Compound, Symmetry, Theory, Shear elastic modulus [GPa], Tensile modulus [GPa]
CoPtO2, R-3m, r2SCAN, 117.8, 308